Simulation summary

PBEsol ΔSCF on r²SCAN geometries run on GaInO4Zn (P2/m), tin–zinc complex (Sn_{Ga}–Zn_{Ga}), Ga and Zn ordered in rows, charge 0, atom: Zn with 5 O at 1.97 to 2.38 Å, part of the defect (remark: such values missed their lab check, which had only other elements) finished: ΔE_B(Zn 2p) relative to the perfect crystal = -0.05 eV
r²SCAN ΔSCF run on non-crystalline In–Ga–Zn oxide with [In]:[Ga]:[Zn] = 1:1:2, Zn atom (neighbours O at 1.93, 1.94, 1.94 and 2.33 Å; nearest metal Ga at 2.82 Å; 2.37 Å from the defect) at an O vacancy (charge +2; the missing O was bonded to 2 Ga and 1 Zn; nearest metals Ga at 2.1 Å, Zn at 2.4 Å, Zn at 3.1 Å, Ga at 3.2 Å and Zn at 3.5 Å) (remark: not checked against measurements; a learned potential made the glass; without the cell's charged background, about 0.2 eV higher per unit of positive charge) finished: Zn 2p core-level binding energy shift relative to the Zn average in the defect-free film = 0.53 eV
r²SCAN ΔSCF run on non-crystalline In–Ga–Zn oxide with [In]:[Ga]:[Zn] = 4:2:3, Zn atom (with a share of the trapped electrons; neighbours O at 1.86, 2.00 and 2.21 Å; nearest metal In at 2.60 Å; 1.64 Å from the defect) at an O vacancy holding one H (charge -1; as H on metal; the missing O was bonded to 1 In, 1 Ga and 2 Zn; nearest metals Zn at 1.6 Å, In at 2.0 Å, In at 2.2 Å, Zn at 2.3 Å and Ga at 3.0 Å) (remark: not checked against measurements; a learned potential made the glass; it may ionize in a larger cell; metals trap two of the electrons, and in HSE06 such forms are almost never as stable as charge +1; without the cell's charged background, about 0.2 eV higher per unit of positive charge) finished: Zn 2p core-level binding energy shift relative to the Zn average in the defect-free film = 0.18 eV
HSE06 ΔSCF on r²SCAN geometries run on a-Ga-Zn-O (cation ratio Ga:Zn = 1:5), Zn atom (neighbours O at 1.96, 2.03 and 2.03 Å; H at 1.65 Å; nearest metal Zn at 2.77 Å; 1.65 Å from the defect) at interstitial H (charge -1; as H on metal; nearest metals Zn at 1.6 Å, Zn at 1.8 Å, Zn at 2.6 Å, Ga at 2.9 Å and Zn at 3.2 Å) (remark: not checked against measurements; a learned potential made the glass; usually not the lowest form at this charge; without the cell's charged background, about 0.2 eV higher per unit of positive charge) finished: Zn 2p core-level binding energy shift relative to the Zn average in the defect-free film = 0.16 eV